Calculated properties

| crystal | symmetry | method | volume [Å³/atom] |
|---|---|---|---|
| rhombohedral Ge2Bi2S2Te3 | #160 | rVV10 | 30.0 |
| orthorhombic LiCuS | #63 | r²SCAN | 14.8 |
| rhombohedral ordered AlP0.6Sb0.4 | #160 | PBEsol0 | 23.4 |
| orthorhombic ordered Ge0.125Si0.875 | #25 | GFN1-xTB (tight binding) | 22.3 |